Calculated properties

- alpha-quartz SiO2 (P3221), Be on Si's site, net spin 1 μB at charge -1 and 0 μB at charge -2: r2SCAN (remark: such values missed their lab check) emission linewidth at 0 K for electron capture by the -1 charge state 0.58 eV, PL band width W(0 K) for hole capture by the -2 state 0.56 eV
- gas-phase dissociative ionization e⁻ + GeCl2(NEtMe) → GeCl2⁺ + NEtMe + 2 e⁻: B2GP-PLYP-D3(BJ)//ωB97X-D3(BJ) (remark: not checked against measurements) minimum energy thermochemically required for the reaction at 0 K 11.38 eV
- O-vacancy defect with NH added, near the a-HfO<sub>2</sub>/a-In<sub>3</sub>GaZn<sub>2</sub>O<sub>8</sub> heterointerface, a-In<sub>3</sub>GaZn<sub>2</sub>O<sub>8</sub> side of interface 1, d = 0.5 Å: HSE06 (remark: one site in one model; shallow levels aren't counted; the passivant doesn't stay bonded at the defect; includes a wider rearrangement of the stack) thermodynamically stable charge state with E<sub>F</sub> at the valence band maximum of amorphous In<sub>3</sub>GaZn<sub>2</sub>O<sub>8</sub> 4 e, charge state of lowest formation energy at the conduction band minimum of amorphous In<sub>3</sub>GaZn<sub>2</sub>O<sub>8</sub> 0.00 e
- zinc-blende BP, Sn<sub>B</sub> center, optimal growth conditions for doping, Sn at 0 eV and B at -0.86 eV on a chemical-potential scale where the pure elements are 0: r²SCAN with HSE06 band edges (remark: not converged with the cell's size; not checked against measurements) E<sub>form</sub> at the VBM (q = +1) 3.14 eV, defect formation energy at mid-gap 4.12 eV
- dissociative attachment process e + PFCl<sub>2</sub> → Cl + PFCl⁻ in the gas phase: CCSD(T)//ωB97X-D3(BJ) (remark: not checked against measurements) minimum energy thermochemically required for the reaction at 0 K 2.22 eV
- bare Cu(111), bis(cyclopentadienyl)cobalt adsorbed on a full inhibitor layer of acetic acid (bound by AcOH → C2H3O2* + ½ H2; 6.7 per nm²), 1.48 nm² cell, gas at 10 Pa: transition-state theory on rev-vdW-DF2//r²SCAN+rVV10 (remark: not checked against measurements; with estimated vibrations) base-10 logarithm of the equilibrium fractional coverage of the intact adsorbate at 250 °C, without reactions -9.1
- a parallel bilayer of BN in Ab Bc stacking, at +2% biaxial strain, sites lettered from the bottom, anions in capitals: rev-vdW-DF2 with spin-orbit coupling (remark: not checked against measurements) VBM at K relative to the vacuum level above -5.964 eV, layer 1 character of the valence-band maximum (bottom layer = 1) 100 %, layer 2 character of the valence-band maximum (bottom layer = 1) 0.00 %, M-point conduction-band minimum (CBM) measured from the upper-surface vacuum level -1.632 eV, layer 1 contribution to the CBM (layers counted from the bottom) 35 %, layer 2 contribution to the CBM (layers counted from the bottom) 65 %
- a-InGaZnO<sub>4</sub> surface, no adsorbates, etch step HF(g) → F (on 1 Ga) + H (on 1 O) (HF splitting its H-F bond, starting over Ga and O), surface area of 1.16 nm² per cell: rev-vdW-DF2//r²SCAN+rVV10 (remark: not checked against measurements; one patch of a glass that a learned potential made) binding energy of the reactant on the surface before reaction (negative if bound) -0.45 eV, product energy with respect to the separated reactants -1.50 eV
- wurtzite-structure (B4) CoO(0001) with 5.7 bridging OH per nm², standing in for the native oxide of cobalt, reaction [C2H3O2]* + MoO2Cl2 → Cl* + [C2H3O2]MoO2Cl* at a full inhibitor layer of acetic acid (bound by AcOH + OH* → C2H3O2* + H2O; 5.7 per nm²), less one molecule per cell,, 1.40 nm² periodic slab, gas held at 10 Pa: transition-state theory on optB88-vdW//r²SCAN+rVV10 (remark: not checked against measurements; from a constrained structure, not a true saddle; this method nearly closes the oxide's gap; with estimated vibrations) log10 of the rate constant from the adsorbed state in s⁻¹ at 400 °C 1.5
- gas-phase reaction CH3CH2SH + Si(O)(OSiH3)3 → CH2CH2SH + Si(OH)(OSiH3)3, second reactant: a molecular model of a non-bridging oxygen, which is an Si-O radical; surface modeled: silica: ωB97M-V//ωB97X-D3(BJ) (remark: not checked against measurements) activation enthalpy at 298 K relative to the separated reactants on the doublet surface -16.8 kJ/mol
- a-Al<sub>2</sub>O<sub>3</sub> (7.2 OH/nm²), reaction [C6H6N]* + WF6 → F* + [C6H6N]WF5 at a full inhibitor layer of aniline (bound by aniline + OH* → C6H6N* + H2O; 4.5 per nm²), A = 1.11 nm² per cell: r²SCAN+rVV10 (remark: not checked against measurements; from a constrained structure, not a true saddle; one patch of a glass that a learned potential made; the slab has a lower form; the top may be a constrained point on the way into the layer) E<sub>TS</sub> relative to the separated reactants 1.13 eV, activation barrier from the adsorbed state 1.44 eV
- rutile TiO2 with 7 Sn for Ti in 8 formula units, one quasi-random cell, stress-free, space group Immm, the ideal rutile cell's axes a ≤ b: PBEsol on r²SCAN+rVV10 geometries (remark: this method missed its lab check) ε<sub>∞</sub> along a 4.70, ε^∞_bb 4.70, high-frequency dielectric constant along c 5.20
- Ru (P6<sub>3</sub>/mmc), free-standing (0001) slab, 0.64 nm thick,, 3 atomic planes, ordered array of 7.9 Cl adatoms per nm² on the upper surface, at 300 K, current flow in the [1-100] direction: r2SCAN (remark: not checked against measurements; the adsorbed atoms are so close that they probably repel and overlap) ballistic Landauer conductance per width 11.9 G₀/nm, Sharvin conductance per unit area 1.44 ×10¹⁵ S/m², ballistic conductance per area normalized to the bulk value 1.02, bulk-normalized conductivity (CRTA, same τ as bulk) 0.879, ballistic conductance relative to the clean film along the same crystal direction 0.903
- gas-phase reaction Al(N(CH3)2)2(MeCp) → Al(cyclo[C(CH2)CHCHCHCH])(N(CH3)2) + HN(CH3)2: CCSD(T)//PBE0-D3(BJ) (remark: the same calculation in ωB97M-V missed its lab check on main-group barriers; the saddle lies below the separated products) ΔH‡(298 K), single step 142.8 kJ/mol
- Mo/Mo via interface, bcc (110) on both sides, with 12.5 S atoms/nm² at the interface, stacking from bottom to top, close-packed rows parallel: r²SCAN + Landauer transport (remark: this method missed its lab check on sharp joins of pure metals; an idealized interface) area-normalized resistance 2.14 fΩ m², mean reflection coefficient for electrons 71.2 %, G/A (Landauer) 0.3329 ×10¹⁵ S/m²
- TiSi2 (Fddd), Ge on Ti's site at the stacking fault on (001), with a shift of 1/4[110], axes b < a < c: PBEsol on r²SCAN geometries (remark: not checked against measurements) E<sub>seg</sub> at the site nearest the fault plane, negative for binding -0.271 eV, E<sub>seg</sub> at the most stable site near the fault, negative for binding -0.260 eV